Simulation summary

| Formula | Symmetry | Case | Functional | Remark | Result | measured |
|---|---|---|---|---|---|---|
| monoclinic Ga<sub>5</sub>P<sub>4</sub>Sb | Cm | - | HSE06 hybrid DFT | - | calculated widest DOS gap near the Fermi level E<sub>F</sub> 1.557 eV; calculated gap between the highest occupied and lowest unoccupied levels 1.557 eV | - |
| stannite HgCu<sub>2</sub>SiTe<sub>4</sub> | I-42m | - | PBEsol0 | - | calculated widest DOS gap near the Fermi level E<sub>F</sub> 1.369 eV; calculated gap between the highest occupied and lowest unoccupied levels 1.369 eV | - |
| rhombohedral HfTeHI | R3m | neutral I antisite on the Te site, 28-site supercell | r2SCAN+D3(BJ)-ATM | - | calculated widest DOS gap near the Fermi level E<sub>F</sub> 1.750 eV; calculated gap between the highest occupied and lowest unoccupied levels 0.000 eV | - |
| orthorhombic InAsS<sub>3</sub> | Pnma | Bi dopant on an As site, sublattice concentration 1/8 | DD-RSH-CAM | - | calculated widest DOS gap near the Fermi level E<sub>F</sub> 1.722 eV; calculated gap between the highest occupied and lowest unoccupied levels 1.722 eV | - |
| orthorhombic potassium lanthanum titanium oxide KLaTi<sub>2</sub>O<sub>6</sub> | Amm2 | S dopant on an O site (site 3 of 3), sublattice concentration 1/24 | DFT (PBEsol) | - | calculated widest DOS gap near the Fermi level E<sub>F</sub> 1.938 eV; calculated gap between the highest occupied and lowest unoccupied levels 1.938 eV | - |
| cubic hafnium titanium oxide Hf<sub>3</sub>TiO<sub>8</sub> | P-43m | N dopant on an O site (3-fold site), sublattice concentration 1/16 | TM | doubtful | calculated widest DOS gap near the Fermi level E<sub>F</sub> 1.700 eV | - |
| orthorhombic magnesium cadmium oxide MgCdO<sub>2</sub> | Pmmn | neutral O vacancy defect (next to 2 Cd and 4 Mg), 32-site supercell | r2SCANh | - | calculated widest DOS gap near the Fermi level E<sub>F</sub> 2.183 eV; calculated gap between the highest occupied and lowest unoccupied levels 2.183 eV | - |
| wurtz-kesterite ZnLi<sub>2</sub>GeSe<sub>4</sub> | - | Pb dopant on a Li site (site 1 of 2), sublattice concentration 1/8 | vdW-DF3-opt1 | - | calculated widest DOS gap near the Fermi level E<sub>F</sub> 1.188 eV; calculated gap between the highest occupied and lowest unoccupied levels 0.000 eV | undoped ZnLi2GeSe4 (monoclinic, Pc): band gap = 2.5 eV (approximate value) |